First-principles data

Li8S3O in No. 221
functional: r2SCAN meta-GGA
remark: doubtful: it includes the strain energy of another functional's geometry
Li2S–Li2O mixing energy (Fm-3m endmembers as reference): 87.90 meV per atom